{"compound": "gas-phase reaction cyclo[C(CH3)CH2CH2CH2CH2CH] → cyclo[C(CH3)CH2CH2CH2CHCH] + H", "method": "a collision-limit estimate on PBE0-D3(BJ) with Lindemann falloff", "remark": "not checked against measurements", "log10 of the upper limit to the rate constant in s⁻¹ at 300 °C in 100 Pa of N2": -12.9}